{"formula": "GaAl6As6Sb", "sg": "R3m, rhombohedral", "case": "neutral antimony-on-aluminum antisite (Sb_Al) (site 4 of 6), pure-element reservoirs, 42-atom supercell", "xc": "PET-MAD-S 1.6+D3(BJ) (machine-learned potential)", "defect formation energy [eV]": 2.88}
{"formula": "Co2ZnSn4", "sg": "R-3m, rhombohedral", "case": "(10-11)-oriented surface, thickness t = 3.6 Å", "xc": "GGA-PBEsol", "remark": "doubtful", "electronic DOS in a window of about ±0.2 eV centered on the Fermi energy [states/eV per atom]": 0.842}
{"formula": "BaAuIn2Ge", "sg": "I4mm, tetragonal", "xc": "GGA-PBEsol", "electronic DOS in a window of about ±0.4 eV centered on the Fermi energy [states/eV per atom]": 0.364}
{"formula": "Ti2Te", "sg": "I4/mmm, tetragonal", "case": "neutral missing titanium atom (v_Ti), 27-atom simulation cell, Ti-rich chemical potentials", "xc": "GGA-PBEsol", "defect formation energy [eV]": 1.28}